DFT results

## gas-phase abstraction Rh(EtCp)(CO)2 + F → Rh(cyclo[C(CHCH3)CHCHCHCH])(CO)2 + HF
PBE0-D3(BJ)//ωB97X-D3(BJ) results
remark: the same calculation in ωB97M-V missed its lab check on transition metals' reaction enthalpies
H(products) − H(reactants) at 298 K: -198.7 kJ mol⁻¹

## zinc-blende-type GaN alloyed with Ca and Nb at cation fractions of 33.3% and 16.7%, respectively, fully relaxed, single Ga₂₄Ca₁₆Nb₈N₄₈ SQS
HSE06 on r2SCAN+rVV10 geometries results
remark: this method missed its lab check
calculated band gap (counting any defect levels): 1.70 eV

## reaction Al(N(CH3)3)* → Al* + N(CH3)3* on Al/Cu-terminated θ-CuAl2(101)
harmonic transition-state theory on RPBE//rev-vdW-DF2 results
lg(k_fwd/s⁻¹) at 200 °C: 7.2
lg(k_fwd/s⁻¹) at 300 °C: 8.3
lg(k_fwd/s⁻¹) at 400 °C: 9.0
300 °C reverse rate constant per site at unit coverages, log10(k/s⁻¹): 10.9

## zinc-blende InP in F-43m, Mg on In's site next to P on In's site, charge +1, Cs symmetry, local vibrational mode: the 8th highest of 12 found about its light atoms, in a phonon gap
r2SCAN meta-GGA results
remark: its lab check passed, but had no case like this; further local modes may be missing
harmonic isotopic frequency shift on replacing ²⁴Mg with ²⁶Mg at the defect's Mg site: -2.1 1/cm

## ZrSiO4 in I41/amd, vacancy of O next to a vacancy of Si, charge -3, spin 1/2, about Cs symmetry, nucleus: Zr with 7 O at 2.00 to 2.36 Å, 3.71 Å from the atom with the most spin
DD-PBE0 on HSE06 geometries results
integrated spin magnetization in the atom's Voronoi volume: 0.178 electrons

## amorphous In-Ga-Zn-O (In:Ga:Zn = 1:1:2), O atom (of a hydroxyl; neighbours Zn at 1.90 Å (which has 4 O), Zn at 2.06 Å (4 O), In at 2.32 Å (6 O); H at 1.008 Å; 1.01 Å from the defect) at interstitial H (charge +1; as a hydroxyl; nearest metals Zn at 2.4 Å, Zn at 2.6 Å, Zn at 2.8 Å, Ga at 2.9 Å and In at 3.0 Å), smeared by 1 eV, energy axis anchored to the peak position measured for ZnO
LAK with a full core hole on r2SCAN geometries results
remark: not checked against measurements; a learned potential made the glass; includes a lasting rearrangement of the glass
oxygen K-edge photoabsorption cross section at peak 1 of 4: 1.06 Mb
O K-edge absorption cross section at the 2nd of 4 peaks: 1.34 Mb
O K-edge XANES intensity at the top of peak 3 of 4 (as a cross section): 0.56 Mb
O K-edge XAS peak cross-section (peak 4 of 4): 0.43 Mb

## orthorhombic Si₂Ti in Fddd, pair made of a titanium vacancy defect and carbon at an interstitial site, in a hole beside the vacant site, with a the shortest axis and c the longest
r2SCAN + defect scattering theory results
remark: not checked against measurements
orientationally averaged specific residual resistivity (dilute limit): 44.4 μΩ cm per at.%
dilute-limit defect resistivity per at.% for current along a: 40.1 μΩ cm per at.%
dilute-limit defect resistivity per at.% for current along b: 37.7 μΩ cm per at.%
dilute-limit defect resistivity per at.% for current along c: 55.3 μΩ cm per at.%

## otherwise clean InN(11-20), reaction OH* → O* + H* (decomposition of an adsorbed fragment; the group's H moves to a surface N atom that is three or more bonds from its site, and its O atom bonds to a surface In atom that is two bonds from its site) at two bonded surface atoms (In-OH and N-H), 1.40 nm² cell
r2SCAN+rVV10 results
remark: the reference surface relaxed to a lower form
net Bader charge of the reacting N atom at the saddle point: -1.48 e
net Bader charge of the reacting In atom at the saddle point: 1.58 e
net Bader charge of the reacting O atom at the saddle point: -1.21 e
net Bader charge of the reacting H atom at the saddle point: 0.53 e

## a-Ga-Zn-O (cation ratio Ga:Zn = 5:1), O atom (neighbours Ga at 1.84 Å (which has 4 O), Ga at 1.95 Å (4 O), Ga at 2.09 Å (4 O); 1.99 Å from the defect) at an O vacancy (charge +2; the missing O was bonded to 3 Ga; nearest metals Ga at 1.7 Å, Ga at 2.4 Å, Ga at 2.7 Å, Ga at 2.9 Å and Ga at 3.2 Å), smeared by 1 eV, energy axis anchored to the peak position measured for ZnO
r2SCAN with half a core hole results
remark: such values missed their lab check; a learned potential made the glass
photon energy at which the O K-edge absorption cross section first reaches 0.25 Mb: 532.54 eV
centroid energy of the O K-edge absorption spectrum between 528 and 548 eV: 538.71 eV
X-ray absorption peak energy Ep (O K edge, 1st of 3 peaks): 534.2 eV
energy of the 2nd of 3 peaks in the O K-edge XANES: 537.2 eV
photon energy at the 3rd of 3 O K-edge absorption maxima: 541.0 eV

## 3R-MoS₂, rhodium-for-molybdenum substitution
r2SCAN+rVV10 results
remark: the spin is unsure
number of unpaired electrons in the -2 charge state: 1
local magnetic moment on the Rh atom in charge state -2, within its PAW sphere: 0.16 Bohr magnetons

## dissociation of adsorbed SiH₂Br₂ into adsorbed SiHBr₂ and H on Mo/Si-terminated tetragonal MoSi₂(110)
rev-vdW-DF2 results
remark: not checked against measurements
ΔrE for separately adsorbed species: -0.05 eV

## pristine GaAs(110), Ti atom (bonded to 4 Cl, and to As of the surface) of intact adsorbed TiCl4, adsorbed at an areal density of 0.74/nm²
r2SCAN on r2SCAN+rVV10 geometries results
ground-state Bader charge of Ti: 1.83 e

## [RuBr₂(H₂O)₄]+ (solvent: water), octahedral, S = 1/2
ωB97M-V/SMD//B3LYP-D4 with no outer waters results
E_HOMO: -9.337 eV
LUMO energy (may be a diffuse state): -1.587 eV
continuum-model energy of solvation: -364.3 kJ mol⁻¹
μ about the COM: 14.19 D

## •N≡Si2Al dangling bond with an added H, near the interface of Si₃N₄ on polar-face Al₀.₂₅Ga₀.₇₅N, 1.1 Å inside a-Si₃N₄, from interface 1, the metal face (0001) of Al₀.₂₅Ga₀.₇₅N against Si₃N₄
r2SCAN meta-GGA results
remark: one site in one model; a lower structure may be missing; not checked against measurements
BE w.r.t. free H atom (positive = bound, midgap EF in Al₀.₂₅Ga₀.₇₅N): 3.60 eV
hydrogen binding energy referenced to the isolated atom in the n-type limit (Fermi energy at the CBM of Al₀.₂₅Ga₀.₇₅N, positive if favorable): 2.15 eV

## monoclinic HfO2 in P21/c, In on Hf's site next to interstitial Cu, in its lowest form at each charge
HSE06 hybrid DFT results
remark: not checked against measurements
formation enthalpy change ΔHf of the defect (q = +2, EF = E_VBM) at -1.5% hydrostatic volumetric strain: 168 meV
formation enthalpy change ΔHf of the defect (q = +2, EF = E_VBM) at +1.5% hydrostatic volumetric strain: -195 meV
change in defect formation energy at -2% biaxial strain in the (001) plane for charge state +2, with the Fermi level at the VBM: 270 meV
change in defect formation energy at +2% biaxial strain in the (001) plane for charge state +2, with the Fermi level at the VBM: -351 meV
ΔE^f (q = +2, EF = Ev, σ ∥ [100], ε = -1%): 62 meV
ΔE^f (q = +2, EF = Ev, σ ∥ [100], ε = +1%): -70 meV

## amorphous In-Ga oxide (In:Ga = 2:1), O atom (bonded to 3 In; 3.15 Å from the defect) at an O vacancy (charge +2; the missing O was bonded to 3 In; nearest metals In at 2.2 Å, In at 2.3 Å, In at 2.5 Å, In at 3.4 Å and In at 3.4 Å)
LAK on r2SCAN geometries results
remark: such values missed their lab check; a learned potential made the glass
¹⁷O quadrupolar coupling constant C_Q: -2.91 MHz